When ThP (100) on Rb2S3 (100) is calculated with r²SCAN+rVV10, the d_min (film–substrate) is 2.52 Å and the interfacial dipole is -0.87 eV. When HfH2 (101) on Ba2ZrO4 (001) is calculated with r²SCAN+rVV10, the d_min (film–substrate) is 2.14 Å and the interfacial dipole is 3.42 eV. When Pb (110) on TiPtGe (110) is calculated with r²SCAN+rVV10, the d_min (film–substrate) is 2.90 Å and the interfacial dipole is -0.25 eV. When P63/mmc Hf(0001) on F-43m InAs(111)A is calculated with r²SCAN+rVV10, the d_min (film–substrate) is 2.56 Å. When ZrGe (010) on TiO2 (101) [I4_1/amd] is calculated with r²SCAN+rVV10, the d_min (film–substrate) is 2.03 Å and the interfacial dipole is -1.54 eV. We ran r²SCAN+rVV10 on CoPt (001) on RbGeI3 (100) and found that its d_min (film–substrate) is 2.30 Å and its interfacial dipole is -0.34 eV. When MoB (001) on AlP (110) is calculated with r²SCAN+rVV10, the d_min (film–substrate) is 1.99 Å and the interfacial dipole is 0.28 eV. We ran r²SCAN+rVV10 on NiS (02-21) on Ca2ZnN2 (001) and found that its d_min (film–substrate) is 1.86 Å and its interfacial dipole is 3.19 eV.